{"compound": "TiAl2B4", "space_group": "Immm", "method": "DFT-PBEsol", "net magnetic moment [μB per atom]": 0.00}
{"compound": "Zn3Ag2Sc", "space_group": "P4/mmm, #123", "method": "r2SCAN+rVV10", "remark": "the magnetic order is undecided", "net magnetic moment [μB per atom]": 0.03}
{"compound": "TiSiS4", "space_group": "C2/m, #12", "method": "r2SCAN+rVV10", "net magnetic moment [μB per atom]": 0.00}
{"compound": "ThVB4", "space_group": "Pbam", "method": "DFT-PBEsol", "remark": "the magnetic order is undecided", "net magnetic moment [μB per atom]": 0.02}
{"compound": "CuScSi", "space_group": "P6_3/mmc, #194", "method": "DFT-r2SCAN", "net magnetic moment [μB per atom]": 0.00}
{"compound": "MgHCl", "space_group": "Pnma, #62", "method": "DFT-r2SCAN", "net magnetic moment [μB per atom]": 0.00}
{"compound": "PtSiS", "space_group": "R3, #146", "method": "DFT-r2SCAN", "net magnetic moment [μB per atom]": 0.00}
{"compound": "Ga3Ir2Dy", "space_group": "P6/mmm, #191", "method": "DFT-PBEsol", "remark": "4f moments left out", "net magnetic moment [μB per atom]": 0.00}
{"compound": "Ir5Zn2GaB2", "space_group": "P4/mbm", "method": "DFT-r2SCAN", "net magnetic moment [μB per atom]": 0.00}
{"compound": "NbNS", "space_group": "Pmmn, #59", "method": "DFT-r2SCAN", "net magnetic moment [μB per atom]": 0.00}
{"compound": "LiHS (lithium bisulfide)", "space_group": "P4/nmm, #129", "method": "DFT-r2SCAN", "net magnetic moment [μB per atom]": 0.00}
{"compound": "Cu3KS2", "space_group": "P-3m1, #164", "method": "r2SCAN+rVV10", "net magnetic moment [μB per atom]": 0.00}
{"compound": "AgBaP3O9", "space_group": "P-6c2, #188", "method": "r2SCAN+rVV10", "net magnetic moment [μB per atom]": 0.00}
{"compound": "TlLiO", "space_group": "R-3m, #166", "method": "rev-vdW-DF2", "net magnetic moment [μB per atom]": 0.00}
{"compound": "TlBa4NaN2", "space_group": "Cm, #8", "method": "DFT-PBEsol", "net magnetic moment [μB per atom]": 0.00}
{"compound": "Ca3Mg5Pd2", "space_group": "P4/mbm", "method": "DFT-r2SCAN", "net magnetic moment [μB per atom]": 0.00}
{"compound": "Rh2Se3", "space_group": "R-3c, #167", "method": "DFT-r2SCAN", "net magnetic moment [μB per atom]": 0.00}
{"compound": "ZrZnN2", "space_group": "P3m1, #156", "method": "r2SCAN+D4", "net magnetic moment [μB per atom]": 0.00}
{"compound": "TaLiCs2S4", "space_group": "Fddd, #70", "method": "DFT-HSE06", "net magnetic moment [μB per atom]": 0.00}
{"compound": "B-ditantalum pentoxide", "method": "DFT-HSE06", "net magnetic moment [μB per atom]": 0.00}
{"compound": "Hg5CuMg3", "space_group": "I4mm, #107", "method": "DFT-r2SCAN", "net magnetic moment [μB per atom]": 0.00}
{"compound": "BiPbNa2", "space_group": "Fm-3m, #225", "method": "r2SCAN+rVV10", "net magnetic moment [μB per atom]": 0.00}
{"compound": "LuRb3Ge3O9", "space_group": "Pnma, #62", "method": "DFT-r2SCAN", "net magnetic moment [μB per atom]": 0.00}
{"compound": "PaSbO4", "space_group": "Cm", "method": "DFT-r2SCAN", "net magnetic moment [μB per atom]": 0.00}